Within RPBE//rev-vdW-DF2, the reaction CH3OH* → CH2OH* + H* on Ru(10-15) precovered with 0.6 cymene per nm² (1.69 nm² cell, cymene: p-cymene) (remark: the search may have missed a lower arrangement of the layer) is found to have an E$_a$ from the adsorbed reactant of 0.68 eV and a reverse activation barrier from the separately adsorbed products of 0.98 eV. The reaction Hf* + 4 F* + Hacac(g) → Hf vacancy + HfF3(acac)(g) + HF(g) at a top Hf atom (originally bonded to 6 F; already out on the surface, 6.3 Å from its lattice site) on fluorinated (-111) surface of monoclinic HfO$_2$ with 18.3 F atoms per nm² (rebuilt surface structure, A$_{cell}$ = 1.31 nm²) was studied in rev-vdW-DF2//r2SCAN+rVV10 (remark: r2SCAN+rVV10 missed its lab check on which materials etch; the surface has many rebuilt forms, and lower ones may exist; the surface is metastable, as it has a lower form), where its overall energy of reaction per atom etched equals 1.84 eV. the Sb_Al defect in the topmost plane of the Al-terminated (100) surface of NiAl was studied in rev-vdW-DF2 (remark: run without spin, though it may be magnetic; metastable, as the impurity lies lower away from the site), where its h_Sb above the clean-surface top atomic plane equals 0.52 Å, its distance of Sb from the ideal lattice position equals 0.52 Å, its closest antimony–nickel contact distance equals 2.74 Å, its closest antimony–aluminum contact distance equals 2.99 Å, its AIM atomic charge q_Sb equals -0.19 e and its maximum displacement of the host atoms equals 0.07 Å. Within rev-vdW-DF2, atomic P on the Mo(110) surface (1.8 P atoms/nm², most stable site) is found to have a h_P above the clean-surface top atomic plane of 1.72 Å, a closest phosphorus–molybdenum contact distance of 2.39 Å and an AIM atomic charge q_P of -0.69 e. An O atom (bonded to 1 In, 1 Ga and 2 Zn; 2.13 Å from the defect) at an O vacancy holding two H (charge +2; as one H on metal and a hydroxyl; the missing O was bonded to 4 Zn; nearest metals Zn at 1.9 Å, Zn at 1.9 Å, Zn at 2.0 Å, Zn at 2.0 Å and Ga at 3.6 Å) in amorphous oxide with a metal composition of In:Ga:Zn = 5:1:6 was studied in LAK on r2SCAN geometries (remark: such values missed their lab check; a learned potential made the glass), where its ¹⁷O C_Q equals -2.62 MHz. a regular silicon–oxygen bond near the interface of amorphous SiO$_2$ on β-Ga$_2$O$_3$(-201) (1.7 Å into the amorphous SiO2 from interface 1, total charge 0, reaction: Si-O + H2 → Si-H + H-O) was studied in DFT-HSE06 (remark: one path at one site in one model; the bonds that change differ from those named; an end point may not be fully relaxed; more than one step, with one saddle converged; not checked against measurements), where its backward barrier equals 1.59 eV. Within LAK with a full core hole on r2SCAN geometries, an O atom (neighbours Ga at 1.84 Å (which has 4 O), Ga at 1.85 Å (4 O), In at 2.20 Å (6 O)) in amorphous InGaO_x (In/Ga = 1/1) (pristine structure from quench run 6, 1 eV line broadening, absolute energy scale set by the measured peak of ZnO) (remark: such values missed their lab check; a learned potential made the glass) is found to have an oxygen K-edge photoabsorption onset (defined by σ reaching 0.25 Mb) of 532.44 eV, a center of mass of the O K-edge XAS spectrum between 528 and 548 eV of 538.70 eV, an energy of the 1st of 3 peaks in the oxygen K-edge X-ray absorption spectrum of 534.4 eV, an E$_{peak}$ (O K-edge XAS, 2nd of 3 peaks) of 538.5 eV and an O K-edge photoabsorption peak location (no. 3 of 3) of 543.3 eV. the precursor complex for the gas-phase WCl$_5$ + SiHCl → W(SiHCl$_2$)Cl$_4$ insertion (in the doublet electronic state) was studied in r2SCAN-D4//ωB97X-D3(BJ) (remark: not checked against measurements; strong spin-orbit coupling is left out), where its H(298 K) − ΣH(free reactants, 298 K) equals -118.0 kJ/mol. Within r2SCAN+rVV10, the band of the umbrella of CH3 bonded to O (mixed with the antisymmetric deformation of CH3 bonded to C; antisymmetric deformation of CH3 bonded to O; one mode per cell) at the reacting site after the step Si-H* + Hf(MeCp)2Me(OMe) → Si-Hf(MeCp)2(OMe)* + CH4 on H-terminated Si(100)-(2×1) (one H per dimer atom) (1.2 nm² supercell) (remark: the product may have lower forms) is found to have an assigned motion's contribution to the vibrational band of 61 %. The band of the Si-O stretch of OH bonded to Si (mixed with the bend of OH bonded to Si; motion of the slab's own bonds; the higher in wavenumber of 2 such; one mode per cell) at the reacting site before the step O-SiMe3* + SiH2Cl2 → O-SiH2Cl* + SiMe3Cl (earlier: SiMe3(NMe2) binds at O-H and loses NMe2 as HNMe2) on hydroxylated (101) face of α-cristobalite SiO$_2$ with 4.9 OH nm⁻² present as single silanols (1.6 nm² supercell) was studied in r2SCAN+rVV10, where its mean length of the bonds involved in the stretch equals 1.630 Å, its longitudinal Cartesian force constant between the bonded atoms equals 26.3 eV/Å² and its assigned motion's contribution to the vibrational band equals 51 %. Within DFT-r2SCAN, an O atom (bonded to 1 Ga and 3 Zn; 3.92 Å from the defect) at interstitial H (charge +1; as a hydroxyl; nearest metals Ga at 2.3 Å, In at 2.5 Å, Zn at 2.5 Å, In at 2.8 Å and In at 3.4 Å) in am-InGaZnO$_4$ (remark: such values missed their lab check; a learned potential made the glass; includes a lasting rearrangement of the glass) is found to have a ¹⁷O C_Q of -2.68 MHz and an asymmetry η$_Q$ of the quadrupole coupling tensor of 0.85. [Sc(H$_2$PO$_4$)$_2$(H$_2$O)$_4$]⁺ dissolved in water (octahedral, singlet, ligand bound by 2 phosphoryl O, protonated at phosphoryl O ×4; ligand, in any protonation state: phosphate) was studied in ωB97M-V/SMD//B3LYP-D4 with no outer waters, where its IAO charge on Sc equals 1.44 e, its mean intrinsic atomic orbital (IAO) charge per H$_2$PO$_4$ ligand equals -0.59 e, its mean IAO charge of the aqua ligands equals 0.18 e and its IAO charge on the most positive H equals 0.448 e. A C atom (in C2H5O; bonded to 2 H, O and C) of reacted EtOH (split into C2H5O (on Al) and H (on O)) on bare amorphous Al2O3 (coverage 0.90 per nm²) was studied in r2SCAN on r2SCAN+rVV10 geometries (remark: one small patch, and a learned potential made the glass; other products may be lower), where its net Bader charge of the carbon atom in the ground state equals 0.59 e, its final-state Bader charge of C, including the core-hole charge equals -0.52 e and its increase in the adsorbate's Bader electron population with the core hole (an overestimate of the charge transfer) equals 0.10. Within r2SCAN+rVV10//rev-vdW-DF2, CH$_3$CH$_2$CH$_3$* → CH$_3$CHCH$_3$* + H* on θ-CuAl$_2$(101) (Al/Cu-terminated) (remark: the same calculation in rev-vdW-DF2 missed its lab check) is found to have an E$_a$ from the adsorbed reactant of 1.39 eV and a transition-state energy relative to the gas-phase reactant of 1.12 eV. Within DLPNO-CCSD(T)/CBS//B3LYP-D4 plus ωB97M-V/SMD solvation, Si–Si bond scission in SiH$_2$(OH)-SiH$_3$ (Si cluster model) by aqueous F⁻ in the presence of NH$_4$⁺ (associative route in 1 M pre-associated etchant with 3 extra explicit solvent waters, an alternative to the lowest-lying route located) (remark: this method missed its lab check) is found to have a Gibbs free energy barrier at 25 °C (largest rise from the reactants or any preceding minimum) of 65.5 kJ/mol. Within binary-encounter-Bethe (BEB) theory on G0W0 levels//ωB97X-D3(BJ), gaseous Si(OH)(OtBu)2 (name: bis(tert-butoxo)(hydroxo)silicon) (remark: not checked against measurements) is found to have an electron-impact ionization rate constant (Maxwellian EEDF, T$_e$ = 2 eV) of 6.7e-16 m³/s, an electron-impact ionization rate constant (Maxwellian EEDF, T$_e$ = 3 eV) of 5.4e-15 m³/s, an electron-impact ionization rate constant (Maxwellian EEDF, T$_e$ = 5 eV) of 3.7e-14 m³/s and an electron-impact ionization rate constant (Maxwellian EEDF, T$_e$ = 10 eV) of 2.1e-13 m³/s. The removal of one surface atom as IrF6(g) on initially bare Ir(100), after adsorbing 27.2 F per nm² (1.18 nm² cell) was studied in r2SCAN+rVV10 (remark: not checked against measurements; a rebuilt layer, which a real surface needn't reach; an upper bound), where its E$_{rem}$, lowest value among the sites found, any ligands sourced from the surface equals 2.16 eV. interstitial O near the interface of orthorhombic Hf0.5Zr0.5O2(100) on amorphous SiO2 (1.2 Å into the amorphous SiO2 from interface 1, bonded to 1 O + 1 Si at charge +2, bonded to 1 Hf + 1 Si at charge -2) was studied in DFT-HSE06 (remark: one site in one model; the defect moves or rebonds away from this site; its depth differs with its charge; this method missed its lab check), where its isotropic HFCC (17O) of the atom with the largest spin population, charge state +1 equals -53.7 MHz. a shorted capacitor of wurtzite ZnO (0001) between Ni(111) electrodes (8 cation planes thick, fcc Ni strained to fit the film, abrupt single-domain model) was studied in PBEsol on r2SCAN+rVV10 geometries (remark: the same calculation in HSE06 missed its lab check; a band edge is near the Fermi level in r2SCAN+rVV10, so carriers may spill into the film), where its conduction-band offset from the electrode Fermi level (P away from the interface) equals -0.62 eV, its φ$_{Bn}$ at the interface where P points from the film into the electrode equals 0.04 eV, its hole barrier Φ$_h$ at the interface with negative bound polarization charge equals 1.33 eV and its hole barrier height for polarization directed toward the interface equals 0.66 eV. Within rev-vdW-DF2, Pd in place of one Si atom 0.6 Å below the Si-terminated hexagonal MoSi2(10-11) surface (remark: this method missed its lab check on pure metals) is found to have an energy to replace one silicon atom with palladium using the elemental solids as reservoirs of 0.39 eV and an energy change on moving the impurity to this site from an equivalent site 4.5 Å below the surface of -0.92 eV. Tungsten-site antimony (Sb$_\text{W}$) in tungsten carbide (WC) (space group P-6m2) (chemical potentials bounded by the elemental phases or spontaneous vacancy formation, competing compounds not considered) was studied in RPBE on r2SCAN geometries (remark: not checked against measurements), where its solution energy of Sb under W-rich conditions, relative to bulk Sb equals 6.18 eV and its solution energy of Sb under C-rich conditions, relative to bulk Sb equals 5.78 eV. Within r2SCAN on PBEsol geometries, zirconium atoms randomly occupying tungsten lattice sites in tungsten (W) (space group Im-3m) (12.0 defects per 100 lattice sites) is found to have an approximate relative contribution of tungsten to the PDOS at E$_F$ of 90 % and an approximate relative contribution of zirconium to the PDOS at E$_F$ of 10 %. Within DFT-HSE06, Co on Al's site in Al4Sb3As (space group P-43m) (an ordered alloy, with the pure elements as reservoirs) (remark: not converged with the cell's size; a hybrid suits this metal reservoir poorly; not checked against measurements) is found to have a defect formation energy at the valence band maximum (q = 0) of 1.50 eV. an unsupported 6-cation-layer slab model of the rutile (P42/mnm) TiO$_2$ (110) surface (2x1 cell, bare film, Ge-doped at 1 Ti sites, cell area 38 Å², dopants in the central layers) was studied in LDA on r2SCAN+rVV10 geometries (remark: not checked against measurements), where its solution energy (taking up rutile GeO2 and giving off rutile TiO2) equals 0.351 eV per Ge and its abs. change in face-to-face E$_{vac}$ offset (doped vs. undoped) equals 0.02 eV. Within DFT-r2SCAN, a Si vacancy near the interface of Si2N2O on Si(001) (5.0 Å into the Si from interface 2, at a site bonded to 4 Si, Fermi level at the VBM of Si, against Si) (remark: one site in one model; a nearby site is lower; a lower state of another sort isn't counted; the carrier is trapped on other atoms nearby; not checked against measurements) is found to have a defect formation energy in charge state -2 of 4.96 eV. The magnesium–yttrium complex (Mg$_\text{Zr}$–Y$_\text{Zr}$) in monoclinic zirconia (charge 0, spin 1/2, about C1 symmetry, nucleus: Zr with 7 O at 2.06 to 2.32 Å, 2.32 Å from the atom with the most spin) was studied in DFT-HSE06 (remark: the sign means little, as η is near 1), where its ⁹¹Zr nuclear quadrupole coupling constant (NQCC) equals -39.6 MHz and its asymmetry of the EFG tensor equals 0.98. Within LDA on PBEsol geometries, tantalum atoms randomly occupying zirconium lattice sites in zirconium nitride (ZrN) (space group Fm-3m) (2.9 defects per 100 lattice sites, i.e. 6% of the Zr sublattice) is found to have a density of states at the Fermi level of 0.30 states/(eV atom). Within DFT-r2SCAN, Cl at a vacancy trap on the P sublattice of molybdenum phosphide (MoP) (space group P-6m2) (Cl coordinated by 6 Mo and 2 P, vacancy formation energy included, Cl from HCl releasing H$_2$, removed P referenced to elemental P) (remark: not checked against measurements) is found to have a heat of solution without zero-point correction of 4.01 eV and a dissolution energy including zero-point vibrational energy of 4.02 eV. Within DFT-r2SCAN, As on Si's site next to Mg on Si's site in 4H-SiC (space group P63mc) (in its lowest form at each charge) (remark: not checked against measurements) is found to have an Ω$_{rel}$ at q = 0 of 9.4 Å^3, a biaxial strain coefficient of the formation energy, (001) plane, tensile strain positive, charge state q = 0 of -231 meV/%, a lowest slope of formation energy vs. tensile strain among defect orientations, uniaxial stress along [100], charge 0 of -124 meV/% and a rate of change of the formation energy with uniaxial-stress tensile strain along [100], q = 0, highest value over orientations of -61 meV/%. A Ga atom (with a share of the trapped electrons; neighbours O at 1.87, 1.88 and 1.98 Å; nearest metal Ga at 2.54 Å; 2.83 Å from the defect) at interstitial H (charge -1; as a hydroxyl; nearest metals Ga at 2.4 Å, Ga at 2.6 Å, Zn at 2.7 Å, Ga at 2.8 Å and Ga at 2.8 Å) in amorphous GaZnO_x (Ga/Zn = 1/1) was studied in LAK on r2SCAN geometries (remark: such values missed their lab check; a learned potential made the glass; metals trap two of the electrons), where its ⁷¹Ga NMR quadrupolar coupling parameter C_Q equals 22.8 MHz and its asymmetry η$_Q$ of the quadrupole coupling tensor equals 0.77. the reaction SiH3Cl* → SiH2Cl* + H* on Si-terminated IrSi(011) (axes b < a < c) precovered with 2.5 CH2CHCH2 per nm² (1.57 nm² surface supercell) was studied in r2SCAN+rVV10//rev-vdW-DF2 (remark: not checked against measurements), where its reaction energy at infinite separation of the adsorbed species equals -2.47 eV. A surface Ti atom (bonded to 5 N, and to Zn of the adsorbate; 0.1 Å below the adsorbate-free surface's top heavy atom) beside the adsorbed product of the step ZnEt* → Zn* + Et* (earlier: ZnEt2 dissociates at its bond to Et) on bare TiN(100) (coverage 0.86 per nm²) was studied in r2SCAN on r2SCAN+rVV10 geometries (remark: the product may have lower forms), where its net Bader charge of the titanium atom in the ground state equals 1.78 e and its final-state Bader charge of Ti, including the core-hole charge equals 1.40 e.